First-principles data

## Ge4 La3 Pt2 (C2/m, #12)
DFT (PBEsol) results
V/N: 22.5 Å^3/atom